Computed values

Q: What does PBEsol on rescaled r2SCAN geometries give for a free-standing 1.94 nm thick (10-10) film of Al3Ir (P63/mmc) (16 atomic layers, both faces Al-terminated) (remark: this method missed its lab check on elements' work functions; partly reconstructed from the ideal cut)?
A: The Φ is 4.28 eV.